## PbGe5 in P3m1
PBE results
crystal density: 5.859 g cm⁻³
mean nearest-neighbour (NN) spacing: 2.541 Å
unit-cell parameter a: 4.214 Å
c-axis length: 10.51 Å
mean distance between the lead site and the 4 closest atoms: 2.714 Å